Calculated properties

r²SCAN predicts that the 20 non-hydroxyl O atoms (those within 4 Å of the defect) at an O vacancy holding two H (charge +2; as one H on metal and a hydroxyl; the missing O was bonded to 2 In and 2 Zn; nearest metals In at 2.1 Å, Zn at 2.1 Å, Zn at 2.4 Å, In at 2.8 Å and Zn at 3.0 Å) in indium zinc oxide (amorphous, 1 In per 2 Zn) (remark: not checked against measurements; a learned potential made the glass; without the cell's charged background, about 0.2 eV higher per unit of positive charge) has an average initial-state O 1s BE shift vs. the same atoms in the defect-free cell of 0.18 eV. r²SCAN predicts that the 12 non-hydroxyl O atoms (those within 4 Å of the defect) at interstitial H (charge -1; as a hydroxyl; nearest metals Zn at 2.5 Å, Ga at 2.5 Å, Zn at 2.6 Å, Ga at 2.8 Å and Ga at 3.0 Å) in gallium zinc oxide (amorphous, 5 Ga per 1 Zn) (remark: not checked against measurements; a learned potential made the glass; metals trap two of the electrons; without the cell's charged background, about 0.2 eV higher per unit of positive charge) has an average initial-state O 1s BE shift vs. the same atoms in the defect-free cell of -0.01 eV.